Mn4PbBi3 in P63/mmc, hexagonal by DFT-r2SCAN → largest local moment 4.11 μ_B, magnetization 0.92 T, magnitude of the spin polarisation of the Fermi-level density of states 31 %, lowest energy among non-FM spin configurations, referenced to FM 134 meV per magnetic atom
RbMnF4 in Pbam, orthorhombic by r2SCAN+U → largest local moment 3.30 μ_B, magnetization 0.50 T, lowest energy among non-FM spin configurations, referenced to FM 0.0 meV per magnetic atom [experiment: RbMnF4 (P21/c): ordered moment 2.47 μB (for Mn, low temperature, neutron diffraction)]